First-principles data

* La<sub>2</sub>Pt<sub>8</sub>NiPd in No. 194: HSE06 hybrid DFT DOS within ~0.4 eV of E<sub>F</sub> 0.554 states/eV per atom
* Al4BP5 in I-4m2: mTASK effective mass of electrons 0.39 m_0
* HgCoC<sub>4</sub>N<sub>4</sub>Se<sub>4</sub> in No. 82, +1.6% biaxial strain in the (001) plane: r2SCAN meta-GGA (remark: doubtful: it relaxed to a cell whose proportions differ from the given one's by over 8%) net spin moment 0.2 Bohr magnetons per atom
* Cd4ZnSe5 in I-4, -2.4% biaxial strain in the (001) plane: SCAN0 computed smallest direct gap 2.395 eV